the silver barium lanthanum telluride AgBaLaTe₃ [Cmcm] was studied in r²SCAN+rVV10, where its shear modulus of elasticity equals 15 GPa and its modulus of elasticity in tension equals 39 GPa.

Within r2SCAN meta-GGA, V₂NH [I4₁/amd] is found to have a shear modulus of elasticity of 159 GPa and a modulus of elasticity in tension of 396 GPa.

hexagonal close-packed zirconium was studied in GGA-PBE, where its shear modulus of elasticity equals 35 GPa and its modulus of elasticity in tension equals 93 GPa. As measured, Zr (P63/mmc) has a shear modulus of 34.8 GPa (polycrystal, 293 K, annealed high-purity rod) and a Young's modulus of 94 GPa (293 K, annealed).

Within GGA-PBE, the sodium copper bromide NaCuBr₂ [R-3m] is found to have a shear modulus of elasticity of 2.4 GPa and a modulus of elasticity in tension of 7 GPa.

sodium nitrate [P-1] was studied in r2SCAN meta-GGA, where its shear modulus of elasticity equals 5.8 GPa and its modulus of elasticity in tension equals 16 GPa. Experiment gives NaNO3 (nitratine, R-3c) a shear modulus of 12 GPa (single crystal, 298 K, isotropic average).

Ti₂BS [P6₃/mmc] was studied in GGA-PBE, where its shear modulus of elasticity equals 115 GPa and its modulus of elasticity in tension equals 276 GPa.

chalcopyrite zinc silicon nitride was studied in GGA-PBE, where its shear modulus of elasticity equals 118 GPa and its modulus of elasticity in tension equals 294 GPa.

the sodium silver oxide NaAgO₂ [Cmcm] was studied in r2SCAN meta-GGA, where its shear modulus of elasticity equals 18 GPa and its modulus of elasticity in tension equals 49 GPa.

Tm2Ti2O5Te2 [I4/mmm] was studied in r²SCAN+rVV10, where its shear modulus of elasticity equals 35 GPa and its modulus of elasticity in tension equals 88 GPa.

BeBO2Br [P21] was studied in r²SCAN+rVV10, where its shear modulus of elasticity equals 23 GPa and its modulus of elasticity in tension equals 54 GPa.

Within GGA-PBE, Zr3B4H3 [R-3m] is found to have a shear modulus of elasticity of 148 GPa and a modulus of elasticity in tension of 360 GPa.

TlP₄F [P2₁/m] was studied in r²SCAN+rVV10, where its shear modulus of elasticity equals 19 GPa and its modulus of elasticity in tension equals 48 GPa.

Within r2SCAN meta-GGA, the scandium palladium gold germanide ScPd₄AuGe [P4/mmm] is found to have a shear modulus of elasticity of 57.9 GPa and a modulus of elasticity in tension of 155 GPa.

TaW6Ge [P4/mmm] (no spin) was studied in r2SCAN meta-GGA, where its shear modulus of elasticity equals 121 GPa and its modulus of elasticity in tension equals 317 GPa.

Re₅Ni intermetallic [P-62m] was studied in r2SCAN meta-GGA, where its shear modulus of elasticity equals 146 GPa and its modulus of elasticity in tension equals 388 GPa.

the lithium europium antimonide Li₃EuSb₂ [P-3m1] was studied in r²SCAN+rVV10, where its shear modulus of elasticity equals 22 GPa and its modulus of elasticity in tension equals 55 GPa.